First-principles data

According to r2SCAN meta-GGA, TiRu2RhAl2 [Cmmm] has an electron-phonon coupling strength λ of 0.151 and an electronic MFP λe (T = 300 K) of 22.22 nm.
At the r2SCAN meta-GGA level, tetragonal Pt3PdNb2Ti6 [I4mm, #107] shows a calculated density of 10.01 g/cc, a mean nearest-neighbour (NN) spacing of 2.729 Å, a lattice parameter a of 4.577 Å, a lattice parameter c of 18.45 Å, an average distance from Pd to its 14 nearest neighbors of 2.933 Å and an average distance from Pt to its 14 nearest neighbors of 2.931 Å.
According to DFT (PBEsol), Sr3OTe2 [P-3m1] has a formation energy per atom of -1.9 eV/atom.
According to DFT-LDA, trigonal ZnIr2Mg3Si2 [P3m1, #156] has an average volume per atom of 16 Å³/atom.
At the PET-OMAD-S (machine-learned potential) level, monoclinic NbGaO4 [C2/m, #12] shows a bulk elastic modulus of 173 GPa.
According to r2SCAN meta-GGA, monoclinic Ag2Te2S [C2/m, #12] has a formation energy per atom of 0.0 eV/atom.
At the rVV10 level, WVTe4 [R3m] (on the lattice of WMoTe4) shows a density of electronic states g(E) within roughly 0.2 eV on either side of the Fermi level of 0.208 states/eV per atom, a spin polarisation near the Fermi level of -26.61 % and a highest spin magnetic moment among all atomic sites of 1.014 μB.
According to PET-OMAD-S (machine-learned potential), tetragonal Ga2In3N5 [I-4m2, #119] has a Hill shear modulus of 64.50 GPa, a VRH-averaged elastic modulus E of 168.8 GPa, an elastic constant C11 of 252.2 GPa, an elastic constant C12 of 63.73 GPa, an elastic constant C13 of 123.4 GPa and an elastic constant C33 of 200.6 GPa.